Calculated properties

transition-state theory on r²SCAN+rVV10 gives the reaction Si-N + CH3OH → Si-OCH3 + H-N of one molecule with one Si-N bond in a-SiCN:H (39 at.% H, Si36N22C28H54) (at one 1.77 Å bond picked for a low transition state, with the attacked Si bonded to 2 N and 2 C, and the leaving N to 1 H and 2 Si at angles of 116° and 118° to the bond) (remark: not checked against measurements; the glass is a bond-switching model; the attacked bond doesn't fully break; no tunnelling or back reaction) a log10 of the prefactor in s⁻¹ (including the zero-point term, 25 °C) of 12.8, a log10 of the rate constant in s⁻¹ (once the molecule is beside the bond, 400 °C) of 5.0, a log10 of the rate per bond in s⁻¹ (in equilibrium with the gas at 1 bar, 400 °C) of 1.4, a log10 of the prefactor in s⁻¹ (including the zero-point term, 400 °C) of 11.9, a log10 of the rate constant in s⁻¹ (once the molecule is beside the bond, 900 °C) of 7.7 and a log10 of the rate per bond in s⁻¹ (in equilibrium with the gas at 1 bar, 900 °C) of 2.7.